Calculated properties

Formula	Space group	Theory	Remark	Hole eff. mass (directional harmonic avg.) [m_0]
CaAlSiN$_3$ (CASN)	P2$_1$	DFT-LDA	-	1.618
Pb4STeSe2	P2_1/m, No. 11	DFT (PBEsol)	doubtful: the gap is so narrow that the bands may be inverted	0.100